DFT results

Compound	Functional	Remark	Interlayer mass-transport rate per path, exchange mechanism, downward, at 25 °C [s⁻¹]	Interlayer mass-transport rate per path, exchange mechanism, downward, at 100 °C [s⁻¹]	Interlayer mass-transport rate per path, exchange mechanism, downward, at 250 °C [s⁻¹]	Interlayer mass-transport rate per path, exchange mechanism, downward, at 400 °C [s⁻¹]
single Zr adatom at a type-A step edge (square microfacet) of Pd(111)	transition-state theory on RPBE with PBEsol's prefactor	the same calculation in r2SCAN+rVV10 missed its lab check on barriers; the adatom is metastable, as it's lower once it enters or rearranges the surface; the slab's magnetism may be an artefact; the prefactor is assumed, and may be tenfold off	1.4e+09	6.5e+09	3.8e+10	1e+11
isolated W adatom at the B-type step (triangular microfacet) on Ru(0001)	transition-state theory on RPBE with PBEsol's prefactor	the same calculation in r2SCAN+rVV10 missed its lab check on barriers; the adatom is metastable, as it's lower once it enters or rearranges the surface; the prefactor is assumed, and may be tenfold off	44000	1.6e+06	9.3e+07	8.9e+08